formula & symmetry & case & method & remark & result \\
\hline
CoNi6Ge4 & P3m1 & neutral Ge interstitial, 33-atom cell & r²SCAN+rVV10 & doubtful: the average over energy may be far from the value at the Fermi level itself, and can even change the other way & DOS near E$_F$ (about ±0.4 eV) 0.519 states/eV per atom \\
GeLa$_3$Se$_2$ & Immm, no. 71 & neutral lanthanum self-interstitial (La$_\text{i}$), periodic cell with 30 atoms & GGA-PBEsol & - & DOS near E$_F$ (about ±0.4 eV) 0.484 states/eV per atom \\
Ir$_3$Ru & P6$_3$/mmc, no. 194 & - & GGA-PBEsol & - & DOS near E$_F$ (about ±0.4 eV) 1.082 states/eV per atom \\
CN$_5$NbTi$_5$ & P3m1, no. 156 & - & vdW-DF3-opt2 & doubtful: the k-mesh, or the interpolation on it, may be too coarse & DOS near E$_F$ (about ±0.4 eV) 0.384 states/eV per atom \\
cubic Laves phase Co$_2$Y & Fd-3m, no. 227 & - & DFT-LDA & - & DOS near E$_F$ (about ±0.4 eV) 1.376 states/eV per atom; spin polarisation near the Fermi level -44.26 %; highest spin moment of any atom 0.930 Bohr magnetons \\
O$_5$PW & C2/c, no. 15 & fluorine incorporated on the oxygen sublattice (F$_\text{O}$) (site 2 of 3), 1/20 substitution & HSE & doubtful: the cells may differ in a second way, such as a distortion that only some of them made, so their differences needn't come from the stated change & DOS near E$_F$ (about ±0.4 eV) 0.222 states/eV per atom \\
Ge$_3$Ni$_5$ & P6$_3$/mcm, no. 193 & neutral nickel vacancy defect (v$_\text{Ni}$) (5-fold site), periodic cell with 32 atoms & MS-B86bl & - & DOS near E$_F$ (about ±0.4 eV) 0.411 states/eV per atom \\
Cu$_6$NiPt & C2/m, no. 12 & - & HISS & - & DOS near E$_F$ (about ±0.4 eV) 0.233 states/eV per atom \\
Sr2Ag3ZnAl4 & P-4m2 & Pb substituting for Al (site 1 of 3), 6.25% Pb & r²SCAN & - & DOS near E$_F$ (about ±0.4 eV) 0.444 states/eV per atom \\
C$_8$Nb$_3$Si$_5$ & P3m1, no. 156 & tantalum incorporated on the niobium sublattice (Ta$_\text{Nb}$) (site 3 of 3), 8.33% Ta substitution & HSE12 & - & DOS near E$_F$ (about ±0.4 eV) 0.210 states/eV per atom \\
NbO$_{10}$VW$_2$ & P4mm, no. 99 & - & GGA-PBEsol & doubtful: the moment doesn't fit the electron count, so bands are partly filled on this k-mesh & DOS near E$_F$ (about ±0.4 eV) 0.258 states/eV per atom; spin polarisation near the Fermi level -3.91 %; highest spin moment of any atom 0.534 Bohr magnetons \\
IrPdZnSn & I-4m2 & neutral Sn vacancy, 32-atom cell & r²SCAN & - & DOS near E$_F$ (about ±0.4 eV) 0.290 states/eV per atom \\
O$_9$Sr$_2$Ta$_5$ & P4/mmm, no. 123 & - & DFT-LDA & - & DOS near E$_F$ (about ±0.4 eV) 0.194 states/eV per atom \\
Ba$_2$CuGa$_3$Ge$_4$ & C222, no. 21 & zinc incorporated on the gallium sublattice (Zn$_\text{Ga}$) (4-fold site), 1/9 substitution & SG4 & - & DOS near E$_F$ (about ±0.4 eV) 0.303 states/eV per atom \\
CrPd$_6$Pt & P4/mmm, no. 123 & - & HSE & - & DOS near E$_F$ (about ±0.4 eV) 0.744 states/eV per atom; spin polarisation near the Fermi level 60.01 %; highest spin moment of any atom 3.686 Bohr magnetons \\
CNNb$_2$ & P3m1, no. 156 & tungsten incorporated on the niobium sublattice (W$_\text{Nb}$) (site 3 of 4), 6.25% W substitution & GGA-PBEsol & - & DOS near E$_F$ (about ±0.4 eV) 0.381 states/eV per atom \\
C$_5$Si$_2$Ta$_2$Ti & P3m1, no. 156 & boron incorporated on the carbon sublattice (B$_\text{C}$) (next to 4 Si), 1/15 substitution & r²SCAN+SOC & - & DOS near E$_F$ (about ±0.4 eV) 0.247 states/eV per atom \\
Al$_2$Ca$_2$ScSe$_6$ & C2, no. 5 & - & r²SCAN & - & DOS near E$_F$ (about ±0.4 eV) 0.326 states/eV per atom; G$_{VRH}$ 32.57 GPa; Hill-averaged Young's modulus 80.84 GPa; energy of mixing ΔE$_{mix}$ (reference states: Ca$_2$Sc$_3$Se$_6$ and Ca$_2$Al$_3$Se$_6$, both in space group C2/m) 6.252 meV/atom; ν$_H$ 0.241; longitudinal acoustic velocity (polycrystalline average) 4.796 km/s \\
Al$_{12}$Mo & Im-3, no. 204 & nickel incorporated on the aluminum sublattice (Ni$_\text{Al}$), 8.33% Ni substitution & MS-PBEl & - & DOS near E$_F$ (about ±0.4 eV) 0.477 states/eV per atom \\
CuGa$_2$Pd$_4$Sc & P4/mmm, no. 123 & neutral copper vacancy defect (v$_\text{Cu}$), periodic cell with 32 atoms & r²SCAN & - & DOS near E$_F$ (about ±0.4 eV) 0.487 states/eV per atom \\
Hf$_2$N$_5$NbZr$_2$ & I4mm, no. 107 & - & r²SCAN+D3(BJ) & - & DOS near E$_F$ (about ±0.4 eV) 0.293 states/eV per atom \\
C$_6$Si$_4$TaTi & P3m1, no. 156 & neutral titanium vacancy defect (v$_\text{Ti}$), periodic cell with 48 atoms & optB88-vdW & - & DOS near E$_F$ (about ±0.4 eV) 0.225 states/eV per atom \\
Se$_8$V$_9$ & P1, no. 1 & - & BEEF-vdW & - & DOS near E$_F$ (about ±0.4 eV) 0.649 states/eV per atom \\
NbV3Rh4In2 & Amm2 & - & HSE & doubtful: the average over energy may be far from the value at the Fermi level itself, and can even change the other way & DOS near E$_F$ (about ±0.4 eV) 0.448 states/eV per atom \\
Ge$_6$SiSn$_5$ & P1, no. 1 & gallium incorporated on the tin sublattice (Ga$_\text{Sn}$) (next to 3 Ge and 1 Sn), 1/10 substitution & HSE & - & DOS near E$_F$ (about ±0.4 eV) 0.134 states/eV per atom \\
Ge$_3$Nb$_2$Si$_5$W$_2$ & Pmm2, no. 25 & antimony incorporated on the germanium sublattice (Sb$_\text{Ge}$) (site 2 of 3), 1/6 substitution & GGA-PBEsol & - & DOS near E$_F$ (about ±0.4 eV) 0.277 states/eV per atom \\
CrNb$_2$ & I4/mmm, no. 139 & neutral boron in an interstitial position (B$_\text{i}$), periodic cell with 27 atoms & HSEsol & - & DOS near E$_F$ (about ±0.4 eV) 0.712 states/eV per atom \\
4H-NbSe$_2$ & P-6m2, no. 187 & aluminum incorporated on the niobium sublattice (Al$_\text{Nb}$) (site 3 of 3), 1/12 substitution & rVV10 & - & DOS near E$_F$ (about ±0.4 eV) 0.712 states/eV per atom \\
Cu$_9$YZr$_2$ & R-3m, no. 166 & neutral copper vacancy defect (v$_\text{Cu}$) (site 1 of 3), periodic cell with 36 atoms & HSE & - & DOS near E$_F$ (about ±0.4 eV) 0.668 states/eV per atom \\
Al$_3$Ga$_5$N$_5$P$_3$ & P3m1, no. 156 & germanium incorporated on the gallium sublattice (Ge$_\text{Ga}$) (site 4 of 5), 1/15 substitution & r²SCAN+SOC & - & DOS near E$_F$ (about ±0.4 eV) 0.094 states/eV per atom \\
OY$_4$ & Pm-3m, no. 221 & neutral yttrium vacancy defect (v$_\text{Y}$) (12-fold site), periodic cell with 35 atoms & GGA-PBEsol & - & DOS near E$_F$ (about ±0.4 eV) 1.067 states/eV per atom \\
SeTe$_5$Ti$_2$W & Cm, no. 8 & - & HSE & - & DOS near E$_F$ (about ±0.4 eV) 0.497 states/eV per atom \\